Computed values

crystal & symmetry & system & method & near-Fermi-level density of states (DOS, window half-width ≈ 0.4 eV) [states/eV per atom] \\
\hline
Mg-Sc-Hf compound MgSc$_{14}$Hf & P4/mmm & neutral Sc-site vacancy (V$_\text{Sc}$) (site 1 of 5), 32-atom cell & HISS & 1.117 \\
Ta3W2 & I4/mmm & Re substituting for W, 1 in 10 & HSE12s & 0.742 \\